When Cu1 Rh8 Y3 [R3m] is calculated with r²SCAN, the interband imaginary permittivity ε″ at 0.5 eV is 72, the interband imaginary permittivity ε″ at 0.75 eV is 67, the interband imaginary permittivity ε″ at 1 eV is 65, the interband imaginary permittivity ε″ at 1.25 eV is 51, the interband imaginary permittivity ε″ at 1.5 eV is 40 and the interband imaginary permittivity ε″ at 2 eV is 28. We ran r²SCAN on Nd1 O6 Pt1 Ra2 [Fm-3m] (remark: 4f levels left out) and found that its total mag. moment w/o 4f contribution is 1 μB per formula unit, its magnetization μ₀M without 4f moments is 0.073 T and its percentage spin polarisation at E_F without 4f moments is -100.